formula  system  theory  remark  migration barrier of the Si_Rh–V_Rh complex in the [-101] direction [eV]  migration barrier of the Si_Rh–V_Rh complex in the [1-21] direction [eV]
Si diffusion along the coincidence interface of Rh(111) with N-terminated WC-type TaN(0001)  matched at 16:13 surface cells, rotated by 13.9°, TaN strained by 1.5% and 1.5%  r2SCAN  this method missed its lab check; an idealized interface  1.70  1.70